First-principles data

According to HSE12, a slab cut parallel to the (110) plane of FeP4 (iron tetraphosphide) (about 9 Å thick) has an ionization potential of 6.03 eV.

At the TASK level, a slab cut parallel to the (11-20) plane of KScSe2 (about 14 Å thick (on the ordered crystal's own axes)) shows an ionization potential of 4.49 eV.

At the BEEF-vdW level, the (100) surface of TlAsSe3 [P21] (19.1 Å film) shows an ionization potential of 4.92 eV.

According to DFT (r2SCAN), the (11-20) surface plane of Cs3RbNa2As2 [P3m1] (13.5 Å film) has an ionization potential of 2.43 eV.

According to HISS+SOC, a two-dimensional crystal of SiTe (silicon monotelluride) [Cmc21] (3 layers) has an ionization potential of 5.04 eV.

At the DFT (r2SCAN) level, the (110) surface plane of thortveitite-type manganese(II) diarsenate (5.2 Å film) (remark: not the ground state) shows an ionization potential of 6.36 eV.

According to optB88-vdW, a sheet of SbS2 [C2/m] (1 layer) has an ionization potential of 5.02 eV.

According to r²SCAN+SOC, the (100) surface of Sr2Sb2Te [I4/mmm] (8.6 Å film) has an ionization potential of 4.31 eV.

At the DFT (r2SCAN) level, the (010) surface plane of TlFeBr3 [Pnma] (3.8 Å film) shows an ionization potential of 4.97 eV.

At the r²SCAN+D3(BJ) level, a two-dimensional crystal of Sb2S2Te [R-3m] (1 layer) shows an ionization potential of 6.03 eV.

At the HSE06+D3(BJ) level, a two-dimensional crystal of RhSbS3 [P21/m] (2 layers) shows an ionization potential of 5.42 eV.

At the hybrid DFT (HSE06) level, the (100) surface plane of Rb2NiCl5 [I4mm] (10.5 Å film) shows an ionization potential of 7.58 eV.

At the hybrid DFT (HSE06) level, the (100) surface plane of InAl2As3 [Cmc21] (12.3 Å film) shows an ionization potential of 5.82 eV.

According to PBEsol+D3(BJ), the (100) surface plane of Ga3Al2As2Sb3 [I-4m2] (4.2 Å film) (remark: doubtful: the cells may differ in a second way, such as a distortion that only some of them made, so their differences needn't come from the stated change) has an ionization potential of 4.83 eV.

At the rVV10 level, a two-dimensional crystal of NiV2F12 [P-1] (2 layers) shows an ionization potential of 8.19 eV.

According to PBEsol+D3(BJ), the (001) surface plane of LaAl3O6 [C2/c] (8.2 Å film) has an ionization potential of 5.93 eV.

At the HISS level, the (11-20) surface plane of Na6AsBi [P-6m2] (13.1 Å film) shows an ionization potential of 3.78 eV.

At the hybrid DFT (HSE06) level, the (100) surface plane of SrLaGaO4 (strontium lanthanum gallate) [I4mm] (5.8 Å film) shows an ionization potential of 5.03 eV.

At the optPBE-vdW level, the (010) surface of YWN3 [Ama2] (7.2 Å film) shows an ionization potential of 4.90 eV.

According to DFT (r2SCAN), the (100) surface plane of HoSF [P4/nmm] (7.5 Å film) (remark: doubtful: the cell isn't fully relaxed) has an ionization potential of 6.28 eV.

At the hybrid DFT (HSE06) level, a neutral Ga antisite on the Te site in a sheet of ordered GaTe0.5Se0.5 (32-atom cell) (remark: doubtful) shows an ionization potential of 5.15 eV.

At the PBEsol+U level, the (010) surface plane of CoAsS (cobalt arsenide sulfide) [Pca21] (11.0 Å film) shows an ionization potential of 5.04 eV.

At the DFT (r2SCAN) level, the (100) surface of Li2BaSiTe4 [I-42m] (7.5 Å film) shows an ionization potential of 5.85 eV.

According to DFT (PBEsol), the (100) surface plane of Ag2AuVS4 [I-42m] (5.5 Å film) has an ionization potential of 5.79 eV.